First-principles data

At the ωB97M-V//ωB97X-D3(BJ) level, gaseous IrCl(PF3) (name: chloro(trifluorophosphine)iridium) (remark: not a one-electron transition, so may not be a spectrum's first strong band) shows a weight of Ir-centered 5d orbitals in the vertical-ionization hole orbital of 52 %, a weight of Cl-centered 3p orbitals in the vertical-ionization hole orbital of 41 % and a root-mean-square orbital radius r$_{rms}$ of the electron removed by vertical ionization of 1.7 Å.
At the ωB97M-V//ωB97X-D3(BJ) level, gaseous IrOBr (name: bromooxoiridium) shows a weight of Ir-centered 5d orbitals in the vertical-ionization hole orbital of 40 %, a weight of Ir-centered 6s orbitals in the vertical-ionization hole orbital of 39 %, a weight of O-centered 2p orbitals in the vertical-ionization hole orbital of 18 % and a root-mean-square orbital radius r$_{rms}$ of the electron removed by vertical ionization of 1.4 Å.